{"compound": "a-HfO2 (6.7 OH/nm²)", "system": "reaction [C6H6N]* + Hf(OiPr)4 → OiPr* + [C6H6N]Hf(OiPr)3 (Hf(OiPr)4 = tetraisopropoxohafnium) at a full inhibitor layer of aniline (bound by aniline + OH* → C6H6N* + H2O; 4.2 per nm²), 1.19 nm² periodic slab, gas held at 10 Pa", "method": "transition-state theory on ωB97M-V//r2SCAN+rVV10", "remark": "not checked against measurements; from a constrained structure, not a true saddle; one patch of a glass that a learned potential made; with estimated vibrations", "common logarithm of the rate coefficient for the reverse process (per second) at 250 °C": 5.5, "decadic logarithm of the reaction probability per incident molecule at 250 °C": -10.6}
{"compound": "a-SiO2 (4.1 OH/nm²)", "system": "reaction O-[C3H9Si]* + Mn(iPr-amd)2 → O-Mn(iPr-amd)* + [C3H9Si]iPr-amd (Mn(iPr-amd)2 = bis(N,N'-diisopropylacetamidinato)manganese) at a full inhibitor layer of (dimethylamino)trimethylsilane (bound by SiMe3(NMe2) + H* → SiC3H9* + C2H7N; 2.8 per nm²), less one molecule per cell,, simulation cell cross-section 1.45 nm²", "method": "r2SCAN+rVV10", "remark": "not checked against measurements; a higher saddle may lie on the way; an unconfirmed saddle; one patch of a glass that a learned potential made; the slab has a lower form", "transition-state energy referenced to the reactants at infinite separation [eV]": 2.05}
{"compound": "bare TiN(100)", "system": "trihydrido(trimethylamine)aluminium adsorbed, 1.16 nm² cell", "method": "r2SCAN+rVV10", "remark": "its electronic state is in doubt", "change in the cell's dipole moment on adsorption (positive if its positive end points outward) [e Å]": 0.49, "adsorption-induced work function change [eV]": -0.79, "zero-point correction to the adsorption energy, ΔE_ZPE [eV]": 0.09, "ΔS_ads (harmonic, 250 °C, 1 bar) [J/(mol K)]": -184}
{"compound": "bare W(110)", "system": "(tert-butylimido)tris(dimethylamido)tantalum adsorbed on a full inhibitor layer of aniline (bound by aniline → C6H6N* + ½ H2; 2.7 per nm²), less one molecule per cell,, 1.48 nm² cell", "method": "rev-vdW-DF2//r2SCAN+rVV10", "remark": "not checked against measurements; its electronic state is in doubt", "energy of molecular adsorption, with negative values meaning bound [eV]": -1.01}